Computed values

Task: estimate the r²SCAN+rVV10 result for ThCu<sub>2</sub>K<sub>2</sub>Te<sub>4</sub> in C2/m.
Answer: Cu quadrupolar coupling constant C<sub>Q</sub> (absolute value) 8.59 MHz, highest zero-field quadrupole resonance frequency of the Cu nuclei 4.45 MHz, V<sub>zz</sub>(Th) 6.01 ×10²¹ V/m², Th quadrupolar asymmetry parameter η<sub>Q</sub> 1, Th quadrupolar coupling constant C<sub>Q</sub> (absolute value) 452 MHz and highest zero-field quadrupole resonance frequency of the Th nuclei 120 MHz

Q: What does r2SCAN give for InPd<sub>2</sub>Mg<sub>3</sub> in P4/mmm?
A: The In quadrupolar coupling constant C<sub>Q</sub> (absolute value) is 17.1 MHz and the highest zero-field quadrupole resonance frequency of the In nuclei is 2.85 MHz.

Task: estimate the r2SCAN result for AlTa<sub>4</sub>B in P4/mcc.
Answer: Al quadrupolar coupling constant C<sub>Q</sub> (absolute value) 2.94 MHz, highest zero-field quadrupole resonance frequency of the Al nuclei 0.883 MHz, V<sub>zz</sub>(B) 1.13 ×10²¹ V/m², B quadrupolar asymmetry parameter η<sub>Q</sub> 0.00, B quadrupolar coupling constant C<sub>Q</sub> (absolute value) 1.11 MHz and highest zero-field quadrupole resonance frequency of the B nuclei 0.554 MHz

Task: estimate the r²SCAN+rVV10 result for C<sub>15</sub>H<sub>11</sub>BrO<sub>3</sub>S in P-1.
Answer: Br quadrupolar coupling constant C<sub>Q</sub> (absolute value) 610 MHz and highest zero-field quadrupole resonance frequency of the Br nuclei 306 MHz

Q: What does r2SCAN give for AlInCr<sub>4</sub>C<sub>2</sub> in P-6m2?
A: The Al quadrupolar coupling constant C<sub>Q</sub> (absolute value) is 15.5 MHz, the highest zero-field quadrupole resonance frequency of the Al nuclei is 4.66 MHz, the V<sub>zz</sub>(C) is 0.15 ×10²¹ V/m² and the C quadrupolar asymmetry parameter η<sub>Q</sub> is 0.00.

Q: What does r2SCAN give for Al<sub>2</sub>InPd<sub>3</sub>Y<sub>3</sub> in Amm2?
A: The Al quadrupolar coupling constant C<sub>Q</sub> (absolute value) is 1.45 MHz and the highest zero-field quadrupole resonance frequency of the Al nuclei is 0.405 MHz.

Task: estimate the r2SCAN result for CuAu5In2 in Pbam.
Answer: In quadrupolar coupling constant C<sub>Q</sub> (absolute value) 51.3 MHz and highest zero-field quadrupole resonance frequency of the In nuclei 8.42 MHz

Q: What does r2SCAN give for HfCrNaS<sub>4</sub> in P2/m?
A: The Cr quadrupolar coupling constant C<sub>Q</sub> (absolute value) is 4.54 MHz, the highest zero-field quadrupole resonance frequency of the Cr nuclei is 2.57 MHz, the V<sub>zz</sub>(Hf) is -2.87 ×10²¹ V/m², the Hf quadrupolar asymmetry parameter η<sub>Q</sub> is 0.46, the Hf quadrupolar coupling constant C<sub>Q</sub> (absolute value) is 234 MHz and the highest zero-field quadrupole resonance frequency of the Hf nuclei is 49.0 MHz.

Q: What does r²SCAN+rVV10 give for LaInBi3 in P21/m?
A: The In quadrupolar coupling constant C<sub>Q</sub> (absolute value) is 135 MHz and the highest zero-field quadrupole resonance frequency of the In nuclei is 21.6 MHz.

Q: What does r²SCAN+rVV10 give for InNaBr<sub>4</sub> in P2<sub>1</sub>2<sub>1</sub>2<sub>1</sub>?
A: The In quadrupolar coupling constant C<sub>Q</sub> (absolute value) is 50.3 MHz and the highest zero-field quadrupole resonance frequency of the In nuclei is 7.98 MHz.

Task: estimate the r2SCAN result for Zn<sub>11</sub>NiSr in C2/m.
Answer: Ni quadrupolar coupling constant C<sub>Q</sub> (absolute value) 3.92 MHz and highest zero-field quadrupole resonance frequency of the Ni nuclei 1.97 MHz

Q: What does r²SCAN+rVV10 give for Bi<sub>2</sub>Pd<sub>4</sub>Ba<sub>3</sub>Sb<sub>2</sub> in P-3m1?
A: The Sb quadrupolar coupling constant C<sub>Q</sub> (absolute value) is 204 MHz and the highest zero-field quadrupole resonance frequency of the Sb nuclei is 61.1 MHz.

Task: estimate the r2SCAN result for RhCr<sub>2</sub>NaO<sub>8</sub> in C2/m.
Answer: Cr quadrupolar coupling constant C<sub>Q</sub> (absolute value) 8.12 MHz, highest zero-field quadrupole resonance frequency of the Cr nuclei 4.23 MHz, V<sub>zz</sub>(Rh) -3.75 ×10²¹ V/m² and Rh quadrupolar asymmetry parameter η<sub>Q</sub> 0.15

Q: What does r²SCAN+rVV10 give for In<sub>4</sub>GeSb<sub>2</sub>Po in I-42m?
A: The Ge quadrupolar coupling constant C<sub>Q</sub> (absolute value) is 4.04 MHz, the highest zero-field quadrupole resonance frequency of the Ge nuclei is 0.674 MHz, the V<sub>zz</sub>(Sb) is 0.57 ×10²¹ V/m², the Sb quadrupolar asymmetry parameter η<sub>Q</sub> is 0.00, the Sb quadrupolar coupling constant C<sub>Q</sub> (absolute value) is 7.50 MHz and the highest zero-field quadrupole resonance frequency of the Sb nuclei is 2.25 MHz.

Task: estimate the r2SCAN result for ZnCaSi<sub>3</sub>O<sub>8</sub> in P-1.
Answer: Zn quadrupolar coupling constant C<sub>Q</sub> (absolute value) 16.0 MHz and highest zero-field quadrupole resonance frequency of the Zn nuclei 4.33 MHz

Task: estimate the r2SCAN result for Ir<sub>4</sub>Ru<sub>4</sub>Ni in I4/mmm.
Answer: Ru quadrupolar coupling constant C<sub>Q</sub> (absolute value) 32.3 MHz and highest zero-field quadrupole resonance frequency of the Ru nuclei 9.57 MHz

Q: What does r2SCAN give for double perovskite TaHoEu<sub>2</sub>O<sub>6</sub>?
A: The Ta quadrupolar coupling constant C<sub>Q</sub> (absolute value) is 359 MHz and the highest zero-field quadrupole resonance frequency of the Ta nuclei is 71.8 MHz.

Q: What does r2SCAN give for ZrHfP<sub>2</sub>S<sub>2</sub> in Imm2?
A: The Zr quadrupolar coupling constant C<sub>Q</sub> (absolute value) is 8.43 MHz, the highest zero-field quadrupole resonance frequency of the Zr nuclei is 2.49 MHz, the V<sub>zz</sub>(P) is 8.03 ×10²¹ V/m² and the P quadrupolar asymmetry parameter η<sub>Q</sub> is 0.45.

Task: estimate the r2SCAN result for ZnRhY in Pnma.
Answer: Zn quadrupolar coupling constant C<sub>Q</sub> (absolute value) 7.61 MHz and highest zero-field quadrupole resonance frequency of the Zn nuclei 2.20 MHz

Task: estimate the r2SCAN result for HgKAsO<sub>4</sub> in I-4.
Answer: As quadrupolar coupling constant C<sub>Q</sub> (absolute value) 12.1 MHz, highest zero-field quadrupole resonance frequency of the As nuclei 6.03 MHz, V<sub>zz</sub>(O) 12.9 ×10²¹ V/m², O quadrupolar asymmetry parameter η<sub>Q</sub> 0.40, O quadrupolar coupling constant C<sub>Q</sub> (absolute value) 8.02 MHz and highest zero-field quadrupole resonance frequency of the O nuclei 2.34 MHz

Q: What does r2SCAN give for RuVAs in P-62m?
A: The Ru quadrupolar coupling constant C<sub>Q</sub> (absolute value) is 22.6 MHz and the highest zero-field quadrupole resonance frequency of the Ru nuclei is 6.27 MHz.

Task: estimate the r2SCAN result for NbTiZr<sub>6</sub> in I4/mmm.
Answer: Nb quadrupolar coupling constant C<sub>Q</sub> (absolute value) 32.4 MHz and highest zero-field quadrupole resonance frequency of the Nb nuclei 5.41 MHz

Q: What does r2SCAN give for NiMoV in P4/nmm?
A: The Mo quadrupolar coupling constant C<sub>Q</sub> (absolute value) is 0.322 MHz, the highest zero-field quadrupole resonance frequency of the Mo nuclei is 0.097 MHz, the V<sub>zz</sub>(Ni) is -1.12 ×10²¹ V/m², the Ni quadrupolar asymmetry parameter η<sub>Q</sub> is 0.00, the Ni quadrupolar coupling constant C<sub>Q</sub> (absolute value) is 4.37 MHz and the highest zero-field quadrupole resonance frequency of the Ni nuclei is 2.19 MHz.

Q: What does r2SCAN give for FeK<sub>2</sub>CsH<sub>6</sub> in I4/mmm?
A: The K quadrupolar coupling constant C<sub>Q</sub> (absolute value) is 3.16 MHz, the highest zero-field quadrupole resonance frequency of the K nuclei is 1.58 MHz, the V<sub>zz</sub>(Fe) is -13.0 ×10²¹ V/m² and the Fe quadrupolar asymmetry parameter η<sub>Q</sub> is 0.00.

Q: What does r²SCAN+rVV10 give for C<sub>7</sub>H<sub>5</sub>ON in P-1?
A: The N quadrupolar coupling constant C<sub>Q</sub> (absolute value) is 3.40 MHz and the highest zero-field quadrupole resonance frequency of the N nuclei is 2.73 MHz.

Task: estimate the r2SCAN result for BaMg(CO3)2 in R-3.
Answer: O quadrupolar coupling constant C<sub>Q</sub> (absolute value) 7.56 MHz and highest zero-field quadrupole resonance frequency of the O nuclei 2.00 MHz

Q: What does r2SCAN give for Zn<sub>2</sub>PtBaP in I4mm?
A: The Zn quadrupolar coupling constant C<sub>Q</sub> (absolute value) is 9.35 MHz, the highest zero-field quadrupole resonance frequency of the Zn nuclei is 2.54 MHz, the V<sub>zz</sub>(P) is 2.65 ×10²¹ V/m² and the P quadrupolar asymmetry parameter η<sub>Q</sub> is 0.00.

Task: estimate the r²SCAN+rVV10 result for ScBaSb in I4/mmm.
Answer: Sc quadrupolar coupling constant C<sub>Q</sub> (absolute value) 14.4 MHz, highest zero-field quadrupole resonance frequency of the Sc nuclei 2.99 MHz, V<sub>zz</sub>(Sb) -0.09 ×10²¹ V/m², Sb quadrupolar asymmetry parameter η<sub>Q</sub> 0.00, Sb quadrupolar coupling constant C<sub>Q</sub> (absolute value) 1.24 MHz and highest zero-field quadrupole resonance frequency of the Sb nuclei 0.373 MHz

Task: estimate the r2SCAN result for Ga<sub>2</sub>ZnCu<sub>4</sub>Ti in P4/mmm.
Answer: Cu quadrupolar coupling constant C<sub>Q</sub> (absolute value) 5.37 MHz, highest zero-field quadrupole resonance frequency of the Cu nuclei 2.74 MHz, V<sub>zz</sub>(Zn) 2.46 ×10²¹ V/m², Zn quadrupolar asymmetry parameter η<sub>Q</sub> 0.00, Zn quadrupolar coupling constant C<sub>Q</sub> (absolute value) 7.25 MHz and highest zero-field quadrupole resonance frequency of the Zn nuclei 2.17 MHz

Task: estimate the r2SCAN result for YAgIn2 in P4/mmm.
Answer: In quadrupolar coupling constant C<sub>Q</sub> (absolute value) 229 MHz and highest zero-field quadrupole resonance frequency of the In nuclei 38.2 MHz

Q: What does r2SCAN give for ZnNbTa in Cmme?
A: The Nb quadrupolar coupling constant C<sub>Q</sub> (absolute value) is 33.9 MHz, the highest zero-field quadrupole resonance frequency of the Nb nuclei is 5.41 MHz, the V<sub>zz</sub>(Zn) is -3.65 ×10²¹ V/m², the Zn quadrupolar asymmetry parameter η<sub>Q</sub> is 0.23, the Zn quadrupolar coupling constant C<sub>Q</sub> (absolute value) is 10.8 MHz and the highest zero-field quadrupole resonance frequency of the Zn nuclei is 3.20 MHz.

Q: What does r2SCAN give for AlKP<sub>4</sub>O<sub>12</sub> in C2/m?
A: The Al quadrupolar coupling constant C<sub>Q</sub> (absolute value) is 3.54 MHz and the highest zero-field quadrupole resonance frequency of the Al nuclei is 1.01 MHz.